First-principles data

Formula & Symmetry & System & Theory & Remark & Activation energy for diffusion with a frozen-in vacancy concentration [eV] \\
\hline
hexagonal Mo1 P1 & P$\bar{6}$m2 & vacancy-assisted Os migration, on the P sublattice, in a pair with one P vacancy & RPBE on r2SCAN geometries & the same calculation in r2SCAN missed its lab check; an upper bound & 1.22 \\
ScAl & Pm-3m & Cd migration by the vacancy mechanism, on Sc's site, paired with a vacancy of Sc & RPBE on r2SCAN geometries & the same calculation in r2SCAN missed its lab check; the whole cell distorts, so it may depend on the cell's size; an upper bound & 1.19 \\
Ti2CN & I41/amd & Y migration by the vacancy mechanism, an ordered alloy, on Ti's site, paired with a vacancy of Ti & RPBE on r2SCAN geometries & the same calculation in r2SCAN missed its lab check & 3.94 \\
MoN & Pnma & Li migration by the vacancy mechanism, on Mo's site, paired with a vacancy of Mo, axes b < c < a & PBEsol on r2SCAN geometries & the same calculation in r2SCAN missed its lab check; the perfect host can distort, which makes this less sure; a structure wasn't relaxed in its final electronic state & 2.87 \\